Computed values

Q: What does r²SCAN give for an In atom (bonded to 6 O; 3.99 Å from the defect) at an O vacancy (charge 0; the missing O was bonded to 2 In and 2 Zn; nearest metals In at 1.4 Å, Zn at 1.8 Å, In at 2.4 Å, Zn at 2.8 Å and In at 3.8 Å) in non-crystalline InGaZnO4 (remark: such values missed their lab check, which had only other elements; a learned potential made the glass)?
A: The quadrupole coupling C_Q of ¹¹⁵In is -174 MHz and the field-gradient asymmetry η is 0.89.